DFT results

1. W8NbTa2 (No. 12): r²SCAN elongation of the equilibrium shape 1.01, flatness of the equilibrium shape 1.01, share of the equilibrium shape on its main form of face 25.4 %, mean surface energy of the equilibrium shape 3.38 J/m², formation energy of a 5 nm particle 0.370 eV per atom, sphericity of the equilibrium shape 0.94
2. Fe2CaP2 (No. 139): r²SCAN+rVV10 elongation of the equilibrium shape 1, flatness of the equilibrium shape 1.57, mean surface energy of the equilibrium shape 1.169 J/m², formation energy of a 5 nm particle -0.608 eV per atom
3. TiGeO4 (No. 65): r²SCAN+rVV10 elongation of the equilibrium shape 1.24, flatness of the equilibrium shape 1.3, share of the equilibrium shape on its main form of face 22 %, mean surface energy of the equilibrium shape 1.41 J/m², formation energy of a 5 nm particle -2.517 eV per atom, sphericity of the equilibrium shape 0.928
4. V3C (No. 63): r²SCAN elongation of the equilibrium shape 1.01, flatness of the equilibrium shape 1.21, share of the equilibrium shape on its main form of face 15 %, mean surface energy of the equilibrium shape 3.02 J/m², formation energy of a 5 nm particle -0.148 eV per atom, sphericity of the equilibrium shape 0.96
5. η-Hf3N2 (R-3m): r²SCAN elongation of the equilibrium shape 1.12, flatness of the equilibrium shape 1, share of the equilibrium shape on its main form of face 91 %, mean surface energy of the equilibrium shape 1.87 J/m², formation energy of a 5 nm particle -1.376 eV per atom, sphericity of the equilibrium shape 0.84
6. SrSn2P2 (R-3m): r²SCAN elongation of the equilibrium shape 1, flatness of the equilibrium shape 2, share of the equilibrium shape on its main form of face 50 %, mean surface energy of the equilibrium shape 0.27 J/m², formation energy of a 5 nm particle -0.531 eV per atom, sphericity of the equilibrium shape 0.78
7. AlHf4Si (No. 97): r²SCAN elongation of the equilibrium shape 1, flatness of the equilibrium shape 1.026, mean surface energy of the equilibrium shape 2.15 J/m², formation energy of a 5 nm particle -0.235 eV per atom, sphericity of the equilibrium shape 0.96
8. ScMgMo (P4/nmm): r²SCAN elongation of the equilibrium shape 1, flatness of the equilibrium shape 1.79, share of the equilibrium shape on its main form of face 43 %, mean surface energy of the equilibrium shape 1.19 J/m², formation energy of a 5 nm particle 0.179 eV per atom, sphericity of the equilibrium shape 0.87
9. Sc3AsTe2 (C2/m): r²SCAN+rVV10 elongation of the equilibrium shape 1.01, flatness of the equilibrium shape 1, share of the equilibrium shape on its main form of face 67 %, mean surface energy of the equilibrium shape 0.66 J/m², formation energy of a 5 nm particle -1.315 eV per atom
10. Fe4NbTi5 (No. 123): r²SCAN elongation of the equilibrium shape 1, flatness of the equilibrium shape 1.23, share of the equilibrium shape on its main form of face 27 %, mean surface energy of the equilibrium shape 2.60 J/m², formation energy of a 5 nm particle 0.122 eV per atom, sphericity of the equilibrium shape 0.94
11. TiMo2AlC2 (P63/mmc): r²SCAN elongation of the equilibrium shape 1.28, flatness of the equilibrium shape 1, share of the equilibrium shape on its main form of face 46 %, mean surface energy of the equilibrium shape 2.25 J/m², formation energy of a 5 nm particle -0.298 eV per atom, sphericity of the equilibrium shape 0.92
12. Sc4SeS2 (No. 166): r²SCAN+rVV10 elongation of the equilibrium shape 1.12, flatness of the equilibrium shape 1, share of the equilibrium shape on its main form of face 94 %, mean surface energy of the equilibrium shape 0.897 J/m², formation energy of a 5 nm particle -1.597 eV per atom, sphericity of the equilibrium shape 0.81